Simulation summary

4H-SiC in P63mc, Mo on C's site, 4H polytype, hexagonal (h) C site, charge +2, Mo relaxed off the site, like an interstitial beside a vacancy, no free-carrier scattering, 1e20 defects/cm³, averaged over directions by r2SCAN + T-matrix and Boltzmann transport (remark: this method missed its lab check on dopants that give free carriers; the defect's scattering is probably a little low) -> lattice thermal conductivity at 300 K with defect scattering from force-constant changes only 158 W/(m·K)